Within harmonic transition-state theory on rev-vdW-DF2, cleavage of hydrogen from surface-bound CH3NC(CH3)N, with CH3NC(CH2)N and H both staying adsorbed, on RuAl(100) terminated by aluminum (remark: this method missed its lab check on barriers; the program warned about an electronic state) is found to have a log10 of the rate constant of the forward reaction in s⁻¹ at 200 °C of 0.1, a log10 of the rate constant of the forward reaction in s⁻¹ at 300 °C of 2.2 and a log10 of the rate constant of the forward reaction in s⁻¹ at 400 °C of 3.6.
Within hybrid DFT (HSE06), the complex formed by a N substitutional on O and a C substitutional on O in monoclinic hafnium dioxide in P21/c, no. 14 (0 charge state, spin-1/2, at O sites with 4 and 3 Hf neighbors at average distances of 2.20 and 2.08 Å respectively, near-C1 symmetry) (remark: this charge is never the stable one) is found to have a summed spin population Σρ(C) of 0.59 electrons, a summed spin population Σρ(Hf) of 0.12 electrons, a summed spin population Σρ(N) of 0.16 electrons and a summed spin population Σρ(O) of 0.14 electrons.
Within r²SCAN+rVV10 on rev-vdW-DF2 geometries, an ordered monolayer of the amine C8H19N (R-NH2 → RNH2*, R = octyl) on clean (100) facet of TiN (remark: not checked against measurements; a small difference, which magnifies errors) is found to have an energy change per molecule added on taking the packing density from 3.20 to 3.74 per nm² (negative if energy is released) of -1.4 eV and an energy change per molecule added on taking the packing density from 3.74 to 4.48 per nm² (negative if energy is released) of -1.1 eV.
The band of the antisymmetric Sn-H stretch of SnH3 bonded to Si (2 modes per cell) at the reacting site after the step SnH4(g) → SnH3* + H* (at an adatom and the nearest rest atom (bare Si and bare Si)) on clean Si(111)-2×2 with adatoms (1.5 nm² supercell) was studied in rev-vdW-DF2 (remark: the product may have lower forms), where its bond length averaged over the stretching bonds equals 1.727 Å.
Within r²SCAN+rVV10, vacancy-compensated Ca-doped ZrO2 (monoclinic, P21/c) with 6.25% Ca on cation sites and 3.12% vacancies on O sites (zero pressure, one Zr30Ca2O62 SQS) (remark: not checked against measurements; the polar phase is strongly distorted) is found to have a relative energy with respect to the ferroelectric Pca2_1 phase of -18.5 meV per formula unit.
the reaction cyclo[CH2CH2CH2CH2CH2CH]* → cyclo[CH2CH2CH2CH2CHCH]* + H* on Al-terminated Al3Ti(110) was studied in optB88-vdW//rev-vdW-DF2 (remark: the same calculation in rev-vdW-DF2 missed its lab check), where its activation barrier relative to the adsorbed reactant equals 1.29 eV.
the transition state of the gas-phase ligand exchange ScCp3 + Al(CH3)3 → Sc(CH3)Cp2 + Al(CH3)2Cp (step 1 of 2 on the singlet surface) was studied in ωB97X-D3(BJ), where its distance between the Sc and C atoms whose bond is broken in the reaction equals 2.56 Å, its Mayer bond order (MBO) of the Sc–C bond cleaved during the reaction equals 1.34, its distance between the Al and C atoms whose bond is broken in the reaction equals 1.97 Å, its Mayer bond order (MBO) of the Al–C bond cleaved during the reaction equals 1.00, its Sc–C distance (bond formed in the reaction) equals 3.17 Å and its Mayer bond order (MBO) of the Sc–C bond created during the reaction equals 0.13.
a Si vacancy near the interface of SiO2 on the polar faces of 4H-SiC (model 4) (in 4H-SiC, 3.8 Å from C-face SiO2/4H-SiC(000-1) interface 2, site coordinated by 4 C) was studied in HISS (remark: one site in one model; the defect moves or rebonds away from this site; the same calculation in HSE06 missed its lab check), where its defect effective U parameter centered on charge state +1 equals 0.78 eV, its defect effective U parameter centered on charge state 0 equals -0.20 eV and its defect effective U parameter centered on charge state -1 equals 0.70 eV.
HfCl4 adsorbed on a full inhibitor layer of butanethiol (bound by BuSH → C4H9S* + ½ H2; 5.7 per nm²), less one molecule per cell, on Ru(0001) (clean surface) (1.57 nm² surface unit cell) was studied in optB88-vdW//r²SCAN+rVV10 (remark: not checked against measurements), where its molecular adsorption energy (negative if bound) equals -0.57 eV.
rock salt Al0.67Sc0.33N with Y on 16.7% of the cation sites (stress-free, one quasi-random Al24Sc16Y8N48 cell) was studied in DFT (LDA) (remark: not checked against measurements), where its lattice parameter a equals 4.337 Å.
Within DD-PBE0 on HSE06 geometries, the complex formed by the H interstitial and a B substitutional on Si in beta-silicon nitride in P63/m, no. 176 (charge -1, spin 1/2, about C1 symmetry, nucleus: B with 4 N at 1.60 to 1.62 Å, part of the defect, 2.94 Å from the atom with the most spin) (remark: this charge is never the stable one) is found to have an isotropic ¹¹B hyperfine coupling constant of -0.05 MHz, a dipolar hyperfine coupling T of ¹¹B (A∥ = a_iso + 2T) of 0.86 MHz, an e²qQ/h for ¹¹B of -0.30 MHz and a Voronoi atomic spin population ρ of 0.000 electrons.
A K substitutional on Al in α-aluminium oxide (charge state -2, off-center K, free-carrier scattering neglected, defect concentration 1×10²⁰ cm⁻³) was studied in PBEsol (partly with r²SCAN force constants) + T-matrix and Boltzmann transport (remark: the same calculation in r2SCAN missed its lab check on dopants that give free carriers; the defect's scattering is probably a little low), where its mean phonon-defect scattering rate at 2 THz (force-constant perturbation only) equals 1.1 ns⁻¹, its mean phonon-defect scattering rate at 3 THz (force-constant perturbation only) equals 5.9 ns⁻¹, its mean phonon-defect scattering rate at 4 THz (force-constant perturbation only) equals 26 ns⁻¹, its mean phonon-defect scattering rate at 6 THz (force-constant perturbation only) equals 170 ns⁻¹, its mean phonon-defect scattering rate at 8 THz (force-constant perturbation only) equals 170 ns⁻¹ and its mean phonon-defect scattering rate at 12 THz (force-constant perturbation only) equals 230 ns⁻¹.